Calculations on the reaction Mo(C6H6)(CO)3* → Mo(cyclo[CCHCHCHCHCH])(CO)3* + H* on Mo(110) with harmonic transition-state theory on r2SCAN+rVV10//rev-vdW-DF2 (remark: the same calculation in rev-vdW-DF2 missed its lab check on barriers; it probably has a faster way to split) yield a log10 of the forward rate constant in s⁻¹ at 200 °C of 3.1, a log10 of the forward rate constant in s⁻¹ at 300 °C of 5.2, a log10 of the forward rate constant in s⁻¹ at 400 °C of 6.6, a log10 of the reverse rate constant in s⁻¹ at 300 °C, per site at unit coverages of 0.0 and a log10 of the fraction of gas-phase collisions with the surface that lead to reaction at 300 °C of 0.0. With harmonic transition-state theory on r2SCAN+rVV10//rev-vdW-DF2, we obtain for acac(ads) + N2H4(ads) → Hacac(ads) + NH2NH(ads) on Ru(10-11) (Hacac: acetylacetone (enol), acac: acetylacetonate) (remark: the same calculation in rev-vdW-DF2 missed its lab check on barriers; the barrier may be too low, as DFT didn't follow the whole path) a 200 °C forward rate constant per site at unit coverages, log10(k/s⁻¹) of 3.4, a 300 °C forward rate constant per site at unit coverages, log10(k/s⁻¹) of 5.1, a 400 °C forward rate constant per site at unit coverages, log10(k/s⁻¹) of 6.2 and a log10 of the reverse rate constant in s⁻¹ at 300 °C, per site at unit coverages of 5.4.